{"formula": "amorphous InGaZnO4 bearing 6.9 OH groups per square nanometer", "case": "O atom (in C6H15O3Ti; bonded to C and Ti, and to Ga of the surface) of the adsorbed product of the step O-Ti(OiPr)3* + H2O → O-Ti(OH)(OiPr)2* + iPrOH (earlier: Ti(OiPr)4 binds at O-H and loses OiPr as iPrOH), coverage 0.86 × 10¹⁴ cm⁻²", "xc": "r2SCAN+rVV10", "remark": "one small patch, and a learned potential made the glass; the surface is metastable, as it has a lower form; the product may have lower forms", "bond length O-C [Å]": 1.43, "bond length O-Ti [Å]": 2.06, "bond length O-Ga (to the surface) [Å]": 1.93, "height above the adsorbate-free surface's top heavy atom [Å]": 0.6}
{"formula": "a-SiO2 capped with 2.1 trimethylsiloxy and 2.1 OH groups per nm²", "case": "O atom (in C3H6O; bonded to C, and to Si of the surface) of reacted acetone (turned into C4H9O (with CH3 from the slab, on Si)), coverage 0.69 × 10¹⁴ cm⁻²", "xc": "r2SCAN+rVV10", "remark": "one small patch, and a learned potential made the glass; the surface is metastable, as it has a lower form; other products may be lower", "bond length O-C [Å]": 1.44, "bond length O-Si (to the surface) [Å]": 1.63, "height above the adsorbate-free surface's top heavy atom [Å]": -0.2}